Calculated properties

r2SCAN predicts that P impurity at the Σ9 (114)[1$\bar{1}$0] symmetric tilt grain boundary in face-centered cubic Rh (solute at the most compressed Rh site of the GB, 1 atom per 1.23 nm²) (remark: this method missed its lab check) has a solute segregation energy, referenced to a substitutional site in bulk Rh (negative values favour segregation) of -0.60 eV.